With HSE06, we obtain for carbon diselenide (space group R-3c) a calculated bandgap of 2.85 eV.